Simulation summary

Q: What does hybrid DFT (HSE06) give for Ag2In in Cmcm, #63?
A: The electronic density of states near the Fermi level (within about 0.2 eV) is 0.238 states/eV per atom.

Q: What does DFT (r2SCAN) give for VFeSb in P63/mmc, #194?
A: The net magnetization is 0.79 μ_B/atom.

Task: estimate the hybrid DFT (HSE06) result for NaCrSe2 in R3m.
Answer: calculated largest energy gap near the Fermi level 1.331 eV, calculated HOMO-LUMO energy gap ΔEHL 1.331 eV and largest local magnetic moment (spin contribution) 3.176 μB
When NaCrSe2 (R-3m) is measured, the ordered moment is 2.3 μB (for Cr, neutron diffraction).

Task: estimate the DFT (PBEsol) result for a Si substitutional on N (next to 3 In and 1 Sc) in Sc2In3AlN6 in P31m, #157 (on 1 of 18 sublattice sites) (remark: doubtful: the moment doesn't fit the electron count, so bands are partly filled on this k-mesh).
Answer: total spin magnetic moment of the cell 0.776 μB and largest local magnetic moment (spin contribution) 0.123 μB

Task: estimate the DFT (PBEsol) result for neutral F in an interstitial position in KNa2P in Pmmn, #59 (32-atom simulation cell) (remark: doubtful).
Answer: total spin magnetic moment of the cell 0.216 μB and largest local magnetic moment (spin contribution) 0.054 μB

Q: What does DFT (r2SCAN) give for an Ir substitutional on Al in PdAl in P213, #198 (on 1 of 16 sublattice sites)?
A: The a is 4.873 Å, the doped-site bond distance d_avg, averaged over the 7 nearest neighbours is 2.727 Å and the ΔV_atom/V_atom is 0.509 %.

Q: What does DFT (PBEsol) give for an As substitutional on Te (site 2 of 2) in ordered Ba0.5Sr0.5Te in R3m, #160 (on 1 of 14 sublattice sites)?
A: The energy of substitution is 2.46 eV.

Q: What does r²SCAN+D3(BJ) give for In3GaSe3S in Pmc21, #26?
A: The atomic volume is 27.6 Å3/atom.